DFT results

At the r2SCAN+rVV10 level, the reaction GeH3C4H9(g) → GeH2C4H9* + H* (dissociative adsorption; GeH2C4H9 goes to the Ge adatom and H to the Ge rest atom) at an adatom and the nearest rest atom (bare Ge and bare Ge) on clean Ge(111)-(2×2) with adatoms (in-plane supercell area 1.66 nm²) shows a zero-point correction to the activation barrier (from the adsorbed state) of -0.11 eV, a zero-point correction to the transition-state energy (relative to the separated reactants) of -0.11 eV, a zero-point correction to the adsorption energy before reaction of 0.00 eV and a zero-point correction to the reaction energy (from the separated reactants to the product) of 0.01 eV.

At the TASK on r2SCAN geometries level, AlSb (F-43m) at a substitutional Zn doping level of 2.7×10²⁰ cm⁻³ (Al-site dopant fraction x = 1.56%) (periodically arranged neutral impurities, cell dimensions from r2SCAN+rVV10 for the undoped crystal, no spin-orbit interaction) (remark: not checked against measurements) shows an energy of the conduction valley at L relative to the band edge (undoped host) of 0.373 eV, a change on doping in the energy of the conduction valley at L relative to the band edge of -0.008 eV, an energy of the conduction valley at Γ relative to the band edge (undoped host) of 0.956 eV and a change on doping in the energy of the conduction valley at Γ relative to the band edge of -0.009 eV.

According to r2SCAN on HSE06 geometries, a platinum-on-titanium substitution (PtTi) in rutile (TiO2) (charge +2, spin 1, about C1 symmetry, nucleus: O with 3 Ti at 1.96 to 1.97 Å, 2.76 Å from the atom with the most spin, mean of 3 alike) (remark: in a test radical the isotropic part was over 25% off the all-electron value) has an isotropic ¹⁷O hyperfine coupling a of -3.16 MHz and an axial ¹⁷O hyperfine coupling b (A∥ = a + 2b) of -1.56 MHz.

According to r2SCAN ΔSCF on r2SCAN+rVV10 geometries, a Sb atom (in C6H18ClSb2Si2; bonded to Cl and Sb, and to O of the surface) of the adsorbed product of the step O-SbCl2* + Sb(SiMe3)3 → O-SbCl(Sb(SiMe3)2)* + SiMe3Cl (earlier: SbCl3 binds at O-H and loses Cl as HCl) on α-cristobalite SiO2 (101) with silanol number αOH = 4.9 nm⁻² (single silanols) (at a coverage of 0.61/nm²) (remark: its lab check passed, but had no case like this; its calibration, in a metal, may not carry over; the product may have lower forms; less sure, as electrons probably drifted into a level that the hole pulls down) has a core-level Sb 3d5/2 binding energy (from the vacuum level of the adsorbate-free surface, calibrated to one measured line) of 535.46 eV.

At the r2SCAN level, an aluminum–carbon defect pair (AlSi–CSi) in zinc-blende SiC (most stable configuration of each charge state) (remark: not checked against measurements) shows a lowest principal value of the elastic dipole (positive if it expands the crystal) (charge +1, Fermi level at the valence band top) of -6.9 eV, a middle principal value of the elastic dipole (positive if it expands the crystal) (charge +1, Fermi level at the valence band top) of -5.5 eV and a highest principal value of the elastic dipole (positive if it expands the crystal) (charge +1, Fermi level at the valence band top) of 0.2 eV.

According to HSE06, a carbon–hafnium defect pair (CN–HfAl) in w-AlN (charge -1, spin 1/2, about Cs symmetry, nucleus: N with 4 Al at 1.85 to 1.91 Å, 3.6 Å from the atom with the most spin) has a principal ¹⁴N hyperfine value (smallest in size) of 36.5 MHz, a principal ¹⁴N hyperfine value (middle in size) of 36.7 MHz, a principal ¹⁴N hyperfine value (largest in size) of 43.7 MHz and a core-polarization part of the isotropic ¹⁴N hyperfine coupling of -1.57 MHz.

According to r2SCAN+rVV10, acetone adsorbed on bare monoclinic ZrO2(-111) (adsorbed without dissociation, 0.75/nm²) (remark: a bond of the surface opens) has a deformation energy of the surface of 1.60 eV, a deformation energy of the adsorbate of 1.93 eV, an interaction energy of the deformed adsorbate and surface of -5.17 eV and a nonlocal dispersion term of the adsorption energy of -0.34 eV.

According to optB86b-vdW on r2SCAN geometries, an yttrium-on-tantalum substitution (YTa) in TaN in P-62m, No. 189 (lowest-energy inequivalent site) (remark: not checked against measurements; may not be converged with the cell's size) has a solution energy (against bulk Y and bulk Ta) of -0.63 eV.